Relaxed structures from a DFT study of one H2 molecule in amorphous La2Si2O7

They can include metastable forms, forms that only their symmetry keeps from distorting, and reference structures, such as a clean host or a free molecule. Many lattices were held, and may come from another functional. Learned potentials proposed many of the starting structures, and made any amorphous part.

A cell of the film with one added H2 (2 H, 20 La, 70 O and 20 Si atoms), relaxed in r2SCAN+rVV10:
112
Lattice="11.5944 0.433 0.0442 0.4232 11.7853 0.2698 0.0379 0.2659 11.5464" pbc="T T T"
O 1.728 0.642 0.079
O 2.503 7.522 0.234
O 5.328 1.478 0.411
Si 10.6 8.502 0.42
O 9.424 9.687 0.538
La 7.852 1.947 0.642
O 4.977 6.17 0.622
Si 4.385 2.729 0.759
Si 0.263 3.888 0.825
O 10.382 4.955 1.005
Si 6.064 4.998 1.097
O 1.476 4.897 1.276
Si 9.905 11.156 1.271
Si 1.683 1.38 1.487
O 3.084 2.253 1.676
O 0.496 2.491 1.732
La 6.923 9.855 1.693
O 5.107 3.822 1.774
O 10.885 7.79 1.832
O 4.466 10.74 1.951
O 8.453 11.59 1.962
O 6.998 5.69 2.205
O 8.634 3.046 2.425
O 10.982 10.854 2.384
La 1.683 7.098 2.476
O 1.578 0.349 2.699
La 9.516 6.12 2.933
O 7.996 8.275 3.095
O 3.567 8.429 3.289
Si 4.238 9.898 3.297
La 2.517 3.721 3.735
O 3.315 5.754 3.702
La 5.39 6.674 3.834
O 5.729 9.547 3.854
Si 8.493 3.115 4.013
O 0.229 5.126 3.99
O 0.946 8.468 4.097
O 6.955 2.615 4.443
La 10.778 10.11 4.505
O 3.473 10.715 4.545
Si 2.223 11.804 4.526
O 8.78 4.602 4.578
Si 8.146 8.481 4.723
O 9.402 2.026 4.835
O 4.327 2.938 4.943
O 2.048 1.389 5.088
O 9.539 7.716 5.066
O 0.923 11.185 5.215
O 6.066 4.978 5.298
O 8.159 10.033 5.262
Si 5.808 3.396 5.371
O 6.943 7.67 5.49
Si 0.323 5.254 5.608
La 2.307 8.499 5.881
La 7.66 0.645 6.01
O 1.439 4.034 6.031
O 1.039 6.593 6.143
La 11.264 1.874 6.235
O 5.867 11.904 6.18
La 5.707 9.723 6.332
O 10.612 5.435 6.571
La 8.142 5.793 6.652
O 10.311 11.576 6.752
La 3.802 1.333 6.868
O 6.087 2.731 6.857
O 11.846 9.464 6.915
O 4.301 7.643 6.977
O 3.185 10.436 7.413
Si 1.807 3.832 7.679
Si 11.117 10.624 7.778
O 3.393 3.515 7.894
O 0.901 2.506 7.982
O 9.753 2.027 8.118
O 5.989 5.84 8.108
La 11.245 7.404 8.138
Si 5.277 7.282 8.228
O 6.304 8.56 8.31
O 0.722 11.158 8.416
O 7.666 11.349 8.385
O 8.064 4.164 8.533
O 1.423 5.14 8.52
O 8.929 7.031 8.525
H 10.513 4.923 8.727
Si 2.35 10.891 8.707
O 10.29 9.82 8.871
O 2.463 0.504 9.001
O 5.103 0.993 9.029
La 5.573 3.716 9.004
Si 8.75 2.808 9.075
H 10.988 4.873 9.315
O 7.451 1.852 9.544
O 1.407 7.604 9.495
La 8.219 9.175 9.602
Si 7.017 12.209 9.583
O 4.575 7.231 9.759
La 11.662 1.963 10.095
O 2.515 9.925 10.053
O 9.442 3.224 10.486
La 8.825 5.721 10.544
La 2.482 5.597 10.569
Si 1.714 8.629 10.688
O 0.661 3.725 10.844
O 10.077 7.751 10.848
O 3.986 3.769 10.947
O 7.083 7.431 10.927
O 6.984 11.278 10.909
Si 5.471 7.651 11.116
La 4.329 11.57 11.187
O 6.858 4.525 11.397
O 0.358 9.174 11.408
O 9.861 0.775 11.459
O 5.275 9.166 11.603

A cell of the film with one added H2 (2 H, 20 La, 70 O and 20 Si atoms), relaxed in r2SCAN+rVV10:
112
Lattice="11.5944 0.433 0.0442 0.4232 11.7853 0.2698 0.0379 0.2659 11.5464" pbc="T T T"
O 1.784 0.615 0.062
O 2.513 7.488 0.222
O 5.334 1.482 0.425
Si 10.614 8.505 0.415
O 9.444 9.695 0.53
La 7.867 1.949 0.641
O 5.022 6.18 0.654
Si 4.401 2.742 0.763
Si 0.238 3.89 0.775
O 10.357 4.944 1.016
Si 6.103 4.995 1.104
O 1.455 4.875 1.258
Si 9.924 11.162 1.269
Si 1.708 1.379 1.453
O 0.464 2.437 1.574
O 3.082 2.286 1.666
La 6.928 9.878 1.705
O 5.141 3.822 1.779
O 10.882 7.791 1.831
O 4.45 10.729 1.938
O 8.475 11.594 1.968
O 7.042 5.671 2.22
O 11.006 10.859 2.378
O 8.642 2.984 2.455
La 1.679 7.08 2.468
O 1.587 0.421 2.72
La 9.509 6.135 2.942
O 7.993 8.288 3.095
O 3.573 8.406 3.267
Si 4.227 9.882 3.281
H 11.399 2.813 3.739
O 3.313 5.732 3.694
La 2.509 3.709 3.755
La 5.389 6.664 3.816
O 5.718 9.554 3.849
Si 8.462 3.09 4.038
O 0.232 5.201 4
H 11.372 3.469 4.107
O 0.947 8.46 4.092
O 6.91 2.621 4.446
La 10.776 10.103 4.497
O 3.447 10.688 4.524
Si 2.228 11.808 4.534
O 8.79 4.578 4.58
Si 8.126 8.493 4.725
O 9.318 1.986 4.896
O 4.3 2.965 4.974
O 2.08 1.356 5.139
O 9.521 7.73 5.072
O 0.903 11.2 5.186
O 6.062 4.991 5.3
O 8.136 10.043 5.263
Si 5.788 3.412 5.388
O 6.925 7.673 5.482
Si 0.323 5.286 5.621
La 2.307 8.497 5.88
La 7.634 0.622 6.022
O 1.409 4.036 6.037
La 11.248 1.849 6.24
O 1.069 6.599 6.17
O 5.822 11.906 6.216
La 5.666 9.726 6.329
O 10.606 5.475 6.577
La 8.152 5.798 6.649
O 10.303 11.561 6.753
La 3.785 1.369 6.918
O 6.059 2.752 6.876
O 11.844 9.466 6.907
O 4.295 7.639 6.996
O 3.176 10.418 7.407
Si 1.746 3.84 7.694
Si 11.114 10.618 7.779
O 0.903 2.47 7.974
O 3.34 3.593 7.96
O 9.761 2.003 8.127
O 6.011 5.85 8.101
La 11.238 7.416 8.142
Si 5.288 7.284 8.234
O 6.307 8.57 8.309
O 0.724 11.145 8.421
O 7.676 11.362 8.411
O 8.083 4.166 8.513
O 1.263 5.119 8.53
O 8.941 7.015 8.534
Si 2.352 10.877 8.705
O 10.286 9.813 8.871
O 2.479 0.489 8.989
La 5.584 3.746 9.018
O 5.118 1.015 9.053
Si 8.767 2.815 9.062
O 1.433 7.605 9.473
O 7.466 1.874 9.558
La 8.216 9.178 9.612
Si 7.033 12.231 9.605
O 4.599 7.211 9.771
La 11.669 1.987 10.103
O 2.534 9.917 10.054
O 9.483 3.253 10.455
La 2.449 5.57 10.526
La 8.868 5.713 10.527
Si 1.737 8.613 10.682
O 0.611 3.79 10.775
O 10.098 7.753 10.84
O 7.114 7.405 10.914
O 7.005 11.301 10.932
O 4.004 3.789 10.955
Si 5.504 7.636 11.12
La 4.347 11.555 11.175
O 6.893 4.526 11.399
O 0.383 9.162 11.407
O 9.871 0.788 11.459
O 5.324 9.159 11.593

A cell of the film with one added H2 (2 H, 20 La, 70 O and 20 Si atoms), relaxed in r2SCAN+rVV10:
112
Lattice="11.5944 0.433 0.0442 0.4232 11.7853 0.2698 0.0379 0.2659 11.5464" pbc="T T T"
O 1.8 0.716 0.125
O 5.363 1.528 0.43
Si 10.661 8.5 0.369
O 9.485 9.688 0.504
La 7.883 1.928 0.582
O 5.07 6.209 0.671
Si 4.449 2.794 0.802
Si 0.29 3.898 0.875
O 10.394 4.934 1.039
Si 6.167 5.032 1.121
Si 9.967 11.153 1.246
O 1.488 4.94 1.281
Si 1.759 1.448 1.536
H 2.248 9.776 1.562
O 3.148 2.334 1.726
La 6.983 9.871 1.7
H 1.539 9.987 1.698
O 0.559 2.535 1.825
O 5.211 3.863 1.809
O 10.956 7.8 1.784
O 4.563 10.767 1.975
O 8.53 11.591 1.954
O 7.103 5.738 2.221
O 11.068 10.846 2.338
O 8.547 3.026 2.387
La 1.753 7.146 2.447
O 1.68 0.399 2.731
La 9.572 6.173 2.957
O 8.083 8.337 3.124
O 3.638 8.464 3.318
Si 4.32 9.93 3.323
O 3.356 5.794 3.704
La 2.531 3.777 3.778
La 5.442 6.709 3.828
O 5.807 9.577 3.876
Si 8.505 3.103 3.981
O 0.265 5.159 4.012
O 0.965 8.457 4.097
O 6.987 2.634 4.517
O 8.851 4.579 4.549
La 10.817 10.138 4.492
O 3.554 10.746 4.568
Si 2.299 11.828 4.555
O 9.437 1.977 4.722
Si 8.191 8.527 4.759
O 4.341 2.994 4.979
O 2.092 1.406 5.133
O 9.584 7.758 5.104
O 0.987 11.185 5.196
O 6.112 5.016 5.28
O 8.201 10.072 5.312
Si 5.828 3.441 5.4
O 6.984 7.699 5.5
Si 0.339 5.283 5.63
La 2.344 8.518 5.878
La 7.728 0.712 6.079
O 1.396 4.019 6.075
La 11.267 1.888 6.169
O 1.11 6.588 6.173
O 5.902 11.976 6.239
La 5.752 9.793 6.356
O 10.613 5.499 6.579
La 8.172 5.808 6.642
O 10.371 11.58 6.713
La 3.826 1.401 6.915
O 6.059 2.818 6.912
O 11.889 9.48 6.901
O 4.326 7.71 6.992
O 3.224 10.509 7.409
Si 1.684 3.825 7.739
O 9.505 2.061 7.818
Si 11.157 10.637 7.76
O 0.816 2.463 7.989
O 3.277 3.594 8.03
O 5.994 5.877 8.063
La 11.246 7.44 8.12
Si 5.303 7.321 8.232
O 6.332 8.596 8.328
O 0.747 11.165 8.426
O 7.678 11.366 8.422
O 8.949 7.029 8.528
O 8.034 4.244 8.556
O 1.164 5.082 8.591
Si 2.383 10.925 8.71
O 10.297 9.841 8.833
O 2.464 0.538 9.04
Si 8.73 2.846 8.961
La 5.573 3.809 9.039
O 5.108 1.006 9.062
Si 6.609 0.462 9.336
O 1.504 7.614 9.396
O 7.449 1.908 9.532
La 8.245 9.186 9.607
O 4.632 7.221 9.776
O 2.581 9.936 10.035
La 0.132 1.521 10.09
O 9.564 3.21 10.306
La 2.438 5.56 10.534
La 8.907 5.707 10.519
Si 1.776 8.615 10.617
O 10.138 7.74 10.806
O 0.692 3.687 10.912
O 7.149 7.426 10.916
O 4.035 3.844 11.001
O 7.031 11.352 10.957
Si 5.537 7.655 11.122
La 4.364 11.597 11.214
O 0.397 9.161 11.299
O 9.913 0.78 11.438
O 6.94 4.554 11.409
O 5.35 9.181 11.592
O 2.564 7.751 11.72

A cell of the film with one added H2 (2 H, 20 La, 70 O and 20 Si atoms), relaxed in r2SCAN+rVV10:
112
Lattice="11.5944 0.433 0.0442 0.4232 11.7853 0.2698 0.0379 0.2659 11.5464" pbc="T T T"
O 1.833 0.754 0.053
O 5.378 1.62 0.439
Si 10.688 8.477 0.384
O 9.546 9.697 0.472
La 7.893 1.942 0.663
Si 4.448 2.887 0.767
Si 0.239 3.975 0.773
O 5.079 6.343 0.765
O 10.327 4.968 0.966
Si 6.163 5.109 1.067
O 1.406 5.033 1.201
Si 10.002 11.157 1.248
Si 1.74 1.526 1.444
O 3.102 2.466 1.635
La 7.123 9.709 1.573
H 4.411 0.352 1.719
O 0.511 2.586 1.679
O 5.198 3.965 1.785
O 10.982 7.815 1.826
O 8.544 11.564 1.932
O 7.178 5.73 2.142
O 3.202 9.469 2.059
H 4.259 11.681 2.15
La 1.861 7.376 2.275
O 11.094 10.819 2.335
O 8.611 3.002 2.474
O 1.685 0.56 2.698
La 9.569 6.103 2.929
O 8.24 8.341 3.128
O 5.622 9.967 3.272
Si 4.028 9.655 3.393
O 3.184 5.779 3.591
La 2.347 3.76 3.729
La 5.378 6.36 3.848
Si 8.38 3.137 4.05
O 11.611 5.242 4.096
O 1.163 8.477 4.1
O 6.833 2.606 4.419
O 4.075 8.319 4.369
La 10.885 9.993 4.437
O 8.585 4.664 4.537
O 3.393 10.741 4.508
Si 2.172 11.835 4.497
Si 8.163 8.442 4.762
O 4.218 2.957 4.934
O 9.265 2.107 4.953
O 0.756 11.31 5.021
O 1.999 1.342 5.185
O 6.854 7.62 5.312
O 9.485 7.641 5.27
O 8.06 9.977 5.312
Si 5.708 3.313 5.413
O 5.973 4.897 5.488
Si 11.73 5.487 5.694
La 7.579 0.514 5.956
O 1.382 3.972 6.059
O 0.753 6.477 6.051
La 2.299 8.175 6.065
La 5.518 9.577 6.134
La 11.19 1.872 6.225
O 5.779 11.763 6.242
O 10.482 5.177 6.663
La 8.101 5.771 6.658
O 10.267 11.565 6.725
O 11.79 9.453 6.808
La 3.761 1.295 6.876
O 5.974 2.593 6.867
O 4.279 7.481 7.14
O 3.147 10.322 7.343
Si 1.728 3.795 7.704
Si 11.105 10.606 7.711
O 0.904 2.426 8
O 3.321 3.58 7.991
La 11.143 7.392 8.088
O 9.8 1.956 8.219
O 6.104 5.86 8.248
O 6.33 8.601 8.209
Si 5.354 7.287 8.315
O 0.728 11.112 8.355
O 7.726 11.437 8.434
O 8.069 4.112 8.465
O 1.208 5.102 8.481
O 8.891 7.028 8.552
Si 2.348 10.835 8.627
O 10.313 9.787 8.826
O 2.505 0.432 8.932
La 5.585 3.716 9.003
O 5.093 0.992 9.103
Si 8.768 2.802 9.079
O 1.452 7.67 9.238
Si 6.606 0.466 9.36
La 8.222 9.232 9.517
O 7.449 1.895 9.607
O 4.687 7.288 9.84
O 2.564 9.918 9.999
La 11.646 1.992 10.092
La 2.423 5.54 10.437
O 9.46 3.291 10.471
La 8.845 5.744 10.528
Si 1.773 8.578 10.519
O 0.63 3.778 10.801
O 10.159 7.721 10.821
O 4.064 3.915 10.947
O 7.006 11.304 10.946
O 7.132 7.674 11.059
La 4.276 11.536 11.117
Si 5.491 7.785 11.195
O 6.866 4.634 11.331
O 0.47 9.092 11.351
O 9.934 0.807 11.46
O 2.609 7.658 11.529
O 5.213 9.313 11.615

A cell of the film (20 La, 70 O and 20 Si atoms), relaxed in r2SCAN+rVV10:
110
Lattice="11.5944 0.433 0.0442 0.4232 11.7853 0.2698 0.0379 0.2659 11.5464" pbc="T T T"
O 1.828 0.758 0.144
O 5.377 1.577 0.431
Si 10.659 8.463 0.38
O 9.511 9.674 0.466
La 7.883 1.899 0.663
O 5.099 6.254 0.73
Si 4.446 2.817 0.823
Si 0.295 3.93 0.873
O 10.389 4.943 1.03
Si 6.172 5.024 1.058
O 1.477 4.987 1.286
Si 9.991 11.116 1.256
Si 1.763 1.493 1.558
La 6.989 9.825 1.699
O 3.145 2.396 1.759
O 0.561 2.577 1.833
O 5.208 3.909 1.82
O 10.898 7.806 1.833
O 8.552 11.539 1.971
O 7.224 5.638 2.097
O 2.973 9.378 2.07
O 5.006 11.011 2.182
La 1.764 7.38 2.264
O 11.078 10.755 2.343
O 8.598 2.955 2.48
O 1.696 0.443 2.745
La 9.582 6.102 2.948
Si 4.058 9.991 3.041
O 7.915 8.188 3.13
La 2.498 3.964 3.736
O 3.316 6.055 3.668
O 5.088 8.907 3.748
La 5.577 6.533 3.761
Si 8.417 3.11 4.059
O 11.751 5.441 4.091
O 1.143 8.471 4.144
O 6.873 2.608 4.487
La 10.874 10.034 4.481
O 3.439 10.64 4.49
O 8.676 4.628 4.555
Si 2.242 11.79 4.56
Si 8.119 8.474 4.738
O 9.314 2.061 4.936
O 4.236 3.031 4.979
O 9.56 7.825 5.099
O 7.962 10.056 5.138
O 0.86 11.232 5.142
O 2.08 1.307 5.216
Si 5.737 3.385 5.428
O 6.041 4.961 5.391
O 6.938 7.636 5.502
Si 0.231 5.166 5.658
La 7.596 0.576 6.017
La 2.304 8.326 6.032
O 1.386 3.99 6.078
La 11.237 1.838 6.234
O 0.938 6.518 6.161
La 5.527 9.66 6.185
O 5.786 11.836 6.251
O 10.519 5.361 6.611
La 8.105 5.748 6.696
O 10.276 11.53 6.736
O 5.983 2.698 6.907
O 11.815 9.444 6.871
La 3.765 1.357 6.961
O 4.293 7.56 7.062
O 3.178 10.407 7.401
Si 1.692 3.807 7.737
Si 11.114 10.601 7.76
O 0.893 2.415 7.996
O 3.284 3.633 8.066
La 11.167 7.4 8.139
O 9.771 1.961 8.163
O 6.049 5.845 8.182
O 6.314 8.608 8.233
Si 5.336 7.291 8.273
O 0.734 11.109 8.405
O 7.689 11.408 8.448
O 8.082 4.126 8.526
O 1.111 5.057 8.561
O 8.894 7.007 8.559
Si 2.369 10.873 8.708
O 10.293 9.794 8.86
O 2.469 0.48 9.029
O 5.093 1.003 9.137
Si 8.782 2.788 9.09
La 5.588 3.719 9.081
O 1.486 7.66 9.259
O 7.465 1.873 9.609
La 8.201 9.205 9.574
Si 7.017 12.235 9.655
O 4.667 7.257 9.807
La 0.105 1.525 10.09
O 2.577 9.917 10.051
O 9.5 3.249 10.477
La 2.431 5.503 10.463
Si 1.799 8.559 10.548
La 8.864 5.709 10.551
O 10.166 7.697 10.81
O 0.69 3.704 10.912
O 4.03 3.866 11.021
O 7.139 7.517 10.966
O 7.02 11.297 10.98
Si 5.518 7.701 11.167
O 6.866 4.537 11.32
La 4.323 11.546 11.328
O 0.478 9.04 11.387
O 9.937 0.769 11.476
O 2.623 7.614 11.548
O 5.293 9.219 11.648

A cell of the film with one added H2 (2 H, 20 La, 70 O and 20 Si atoms), relaxed in r2SCAN+rVV10:
112
Lattice="11.7821 0.0593 0.1088 0.0528 11.2827 -0.2407 0.106 -0.2413 11.6377" pbc="T T T"
O 0.19 0.724 0.189
O 0.79 3.278 0.228
O 10.837 5.459 0.22
O 2.424 9.769 0.302
O 7.629 8.431 0.399
O 2.77 1.428 0.536
O 2.171 6.107 0.652
La 6.293 6.342 0.717
Si 9.522 4.731 0.808
La 10.407 7.968 0.874
Si 3.894 9.26 0.852
O 7.193 1.384 1.049
O 9.776 10.246 0.962
Si 6.107 2.615 1.161
O 8.555 5.892 1.358
O 4.77 10.369 1.637
O 6.494 4.029 1.775
O 3.502 8.141 1.933
Si 3.014 6.594 2.026
Si 3.204 1.802 2.087
O 4.88 1.912 2.104
O 9.888 3.76 2.076
O 4.408 5.819 2.055
O 0.191 8.838 2.146
La 0.263 11.108 2.2
La 0.7 4.446 2.279
O 2.774 3.3 2.472
O 9.557 1.113 2.611
La 7.959 10.55 2.564
O 2.664 0.602 3.025
O 10.776 6.39 3.149
O 11.734 2.387 3.208
Si 10.128 2.493 3.189
O 2.025 6.259 3.227
La 4.767 4.215 3.669
O 6.556 6.223 3.85
La 8.871 5.435 3.876
O 6.23 8.912 3.956
La 4.333 10.479 3.986
O 9.349 9.622 4.1
La 0.332 7.926 4.209
O 6.469 0.418 4.291
O 9.469 3.146 4.496
O 0.228 10.825 4.571
Si 6.63 7.577 4.734
O 2.745 8.787 4.665
O 6.681 3.131 4.753
O 4.469 1.691 5.153
Si 6.15 1.69 5.225
O 8.251 7.542 5.194
O 2.519 3.496 5.287
H 11.711 2.315 5.444
Si 9.081 8.978 5.552
O 4.575 5.138 5.774
O 0.582 6.173 5.861
Si 3.159 2.244 6.001
O 2.26 0.826 6.075
H 11.805 2.605 6.127
Si 0.87 -0.086 6.162
O 5.913 7.365 6.241
O 9.789 5.348 6.274
O 10.438 8.525 6.317
Si 2.818 8.889 6.264
O 8.076 9.648 6.617
La 8.499 3.2 6.675
O 1.442 9.783 6.657
O 4.069 9.822 6.72
O 6.608 1.506 6.761
Si 5.601 5.826 6.777
Si 11.253 5.588 6.949
La 2.475 5.186 6.99
O 6.995 5.077 7.104
O 2.78 7.579 7.18
O 9.383 1.205 7.375
O 0.146 0.501 7.507
O 3.595 2.581 7.545
O 0.221 4.213 7.456
La 8.571 6.695 8.106
O 4.796 5.923 8.192
La 7.436 -0.047 8.274
O 10.997 6.565 8.266
Si 10.541 0.868 8.436
La 2.986 0.327 8.51
La 11.466 8.877 8.537
La 4.656 8.324 8.767
O 9.294 4.461 8.89
O 10.115 10.789 8.969
O 5.155 10.939 9.041
O 7.465 2.564 9.239
O 6.969 8.114 9.347
O 2.171 9.654 9.313
La 5.163 3.735 9.423
O 10.688 1.949 9.61
O 2.264 4.9 9.64
O 1.792 1.687 9.853
Si 8.234 3.813 9.925
La 11.773 4.014 9.882
O 9.428 8.181 9.967
O 7.129 4.955 10.297
O 2.778 7.401 10.283
Si 7.976 8.731 10.515
O 7.769 10.376 10.47
Si 1.898 8.77 10.634
O 0.36 8.357 10.725
Si 2.941 5.831 10.767
O 4.505 5.471 10.901
O 4.907 8.682 11.198
O 5.492 2.416 11.319
O 9.035 3.426 11.333
Si 1.436 1.576 11.421
La 5.558 -0.083 11.475
La 9.652 0.592 11.583

A cell of the film with one added H2 (2 H, 20 La, 70 O and 20 Si atoms), relaxed in r2SCAN+rVV10:
112
Lattice="11.7821 0.0593 0.1088 0.0528 11.2827 -0.2407 0.106 -0.2413 11.6377" pbc="T T T"
O 0.206 0.743 0.176
O 0.813 3.291 0.214
O 10.851 5.451 0.191
O 2.4 9.786 0.336
O 7.609 8.439 0.39
O 2.791 1.443 0.509
La 6.31 6.339 0.614
O 2.199 6.099 0.67
Si 9.552 4.711 0.796
La 10.417 7.962 0.807
Si 3.869 9.27 0.89
O 9.755 10.245 0.948
O 7.226 1.378 1.039
Si 6.132 2.611 1.127
O 8.562 5.864 1.318
O 6.502 4.028 1.746
O 4.767 10.369 1.661
O 4.478 5.895 2.029
Si 3.048 6.603 2.031
O 3.432 8.181 1.987
Si 3.24 1.817 2.06
O 4.913 1.896 2.068
O 9.928 3.76 2.084
O 0.126 8.847 2.145
La 0.329 11.117 2.17
La 0.738 4.44 2.284
O 2.839 3.323 2.446
H 8.356 8.031 2.397
O 9.626 1.128 2.602
La 8.006 10.666 2.623
O 2.683 0.625 2.997
H 8.807 8.191 2.983
O 10.82 6.357 3.124
O 11.799 2.394 3.234
Si 10.195 2.497 3.209
O 2.099 6.221 3.251
La 4.814 4.257 3.639
La 8.905 5.432 3.852
O 6.594 6.213 3.92
La 4.316 10.489 4.002
O 6.159 8.908 4.088
La 0.398 7.893 4.181
O 6.415 0.441 4.305
O 9.145 9.986 4.431
O 9.533 3.137 4.522
O 0.309 10.795 4.516
O 2.702 8.829 4.726
O 6.721 3.144 4.762
Si 6.665 7.573 4.793
O 4.455 1.804 5.097
Si 6.121 1.727 5.226
O 8.313 7.606 5.151
O 2.437 3.525 5.273
O 4.535 5.182 5.743
Si 9.12 8.999 5.689
O 0.506 6.12 5.82
O 2.308 0.838 6.015
Si 3.136 2.295 5.963
Si 0.886 -0.022 6.109
O 10.591 8.544 6.187
O 9.692 5.34 6.259
O 6.032 7.301 6.335
Si 2.763 8.934 6.323
La 8.492 3.172 6.682
O 1.446 9.919 6.736
O 6.539 1.501 6.769
Si 5.556 5.784 6.805
O 4.071 9.784 6.777
Si 11.175 5.543 6.912
La 2.408 5.195 6.968
O 8.24 9.324 7.015
O 6.867 4.935 7.233
O 2.615 7.619 7.223
O 0.105 0.749 7.305
O 9.303 1.12 7.371
O 0.14 4.163 7.404
O 3.579 2.622 7.51
La 8.479 6.682 8.121
La 7.399 -0.084 8.247
O 4.686 5.926 8.176
O 10.926 6.531 8.222
Si 10.552 0.867 8.365
La 3.012 0.354 8.492
La 11.492 8.79 8.478
La 4.61 8.304 8.804
O 9.287 4.426 8.871
O 10.307 10.755 8.915
O 5.17 10.957 9.049
O 7.49 2.501 9.246
O 2.274 9.676 9.341
La 5.2 3.713 9.365
O 6.905 8.023 9.428
O 10.642 1.946 9.55
O 2.193 4.933 9.632
O 1.778 1.689 9.826
La 11.75 3.987 9.845
Si 8.257 3.756 9.919
O 9.408 8.139 9.956
O 7.144 4.902 10.278
O 2.76 7.403 10.314
O 7.785 10.353 10.393
Si 7.965 8.707 10.504
Si 1.911 8.799 10.641
O 0.366 8.41 10.693
Si 2.922 5.82 10.761
O 4.485 5.436 10.857
O 4.873 8.666 11.238
O 5.522 2.395 11.285
O 9.069 3.393 11.328
Si 1.454 1.592 11.402
La 5.585 -0.109 11.487
La 9.691 0.556 11.537

A cell of the film with one added H2 (2 H, 20 La, 70 O and 20 Si atoms), relaxed in r2SCAN+rVV10:
112
Lattice="11.7821 0.0593 0.1088 0.0528 11.2827 -0.2407 0.106 -0.2413 11.6377" pbc="T T T"
O 0.197 0.722 0.184
O 0.832 3.265 0.204
O 10.853 5.42 0.165
O 2.303 9.753 0.362
O 2.782 1.401 0.514
O 7.591 8.508 0.53
La 6.345 6.367 0.638
O 2.226 6.074 0.658
Si 9.549 4.703 0.79
La 10.426 7.955 0.817
Si 3.792 9.284 0.894
O 7.218 1.388 0.993
O 9.749 10.227 1.021
Si 6.123 2.618 1.085
O 8.592 5.886 1.313
O 4.669 10.404 1.646
O 6.503 4.033 1.704
Si 3.248 1.813 2.048
O 4.916 1.904 2.043
O 4.513 5.905 2.014
Si 3.072 6.583 2.018
O 3.397 8.176 1.998
O 9.921 3.749 2.078
O 0.111 8.866 2.16
La 0.357 11.132 2.187
La 0.747 4.418 2.253
O 2.851 3.323 2.421
O 9.6 1.116 2.639
La 8.035 10.571 2.725
O 2.684 0.652 3.024
O 10.862 6.354 3.037
O 11.794 2.389 3.209
Si 10.19 2.49 3.213
O 2.147 6.163 3.245
La 4.83 4.24 3.612
La 8.972 5.443 3.846
O 6.662 6.174 3.834
O 6.146 8.852 3.898
La 4.287 10.482 3.971
La 0.483 7.836 4.134
O 6.363 0.44 4.19
O 9.558 3.153 4.529
O 0.297 10.909 4.537
O 6.711 3.116 4.748
Si 6.713 7.564 4.652
O 2.689 8.853 4.765
O 8.881 10.253 4.811
O 8.368 7.721 4.92
O 4.469 1.761 5.129
Si 6.138 1.68 5.193
O 2.467 3.512 5.27
O 4.52 5.256 5.671
Si 9.169 8.974 5.73
O 0.445 6.055 5.758
H 6.536 10.161 5.857
Si 3.164 2.294 5.984
O 10.712 8.582 5.966
O 2.317 0.854 6.075
Si 0.87 0.028 6.15
O 6.137 7.298 6.22
O 9.622 5.355 6.268
H 5.967 9.988 6.321
Si 2.682 8.937 6.37
O 6.633 1.398 6.703
La 8.455 3.166 6.658
Si 5.561 5.826 6.733
O 1.393 9.953 6.766
La 2.386 5.209 6.927
Si 11.12 5.545 6.897
O 4.003 9.733 6.862
O 6.807 4.906 7.223
O 2.462 7.609 7.231
O 8.537 9.002 7.247
O 0.104 0.794 7.362
O 9.321 1.189 7.445
O 0.112 4.191 7.417
O 3.626 2.655 7.518
La 7.587 11.106 7.988
O 4.688 6.013 8.099
O 10.86 6.568 8.177
La 8.408 6.594 8.291
Si 10.566 0.917 8.433
La 11.343 8.81 8.411
La 3.091 0.363 8.51
O 9.321 4.36 8.876
La 4.579 8.301 8.865
O 10.241 10.795 8.94
O 5.282 10.927 9.015
O 7.456 2.503 9.243
La 5.209 3.768 9.338
O 2.367 9.714 9.377
O 2.254 4.906 9.62
O 6.872 7.985 9.581
O 10.675 1.946 9.653
O 1.786 1.651 9.822
La 11.789 3.978 9.848
Si 8.261 3.728 9.919
O 9.382 8.083 10.09
O 7.195 4.942 10.234
O 2.695 7.403 10.307
O 7.811 10.338 10.42
O 0.314 8.462 10.61
Si 7.954 8.701 10.614
Si 1.866 8.818 10.614
Si 2.939 5.832 10.745
O 4.523 5.531 10.816
O 5.492 2.411 11.253
O 4.807 8.69 11.251
Si 1.451 1.556 11.396
O 9.027 3.381 11.351
La 5.604 -0.125 11.479
La 9.665 0.551 11.609
